{"formula": "tungsten trioxide", "sg": "Cmcm, orthorhombic", "case": "-3% uniaxial strain along [100], other dimensions held", "xc": "PBE", "strain-induced change in total energy [meV/atom]": 8.640, "uniaxial stress σ (positive in tension) [GPa]": -6.801}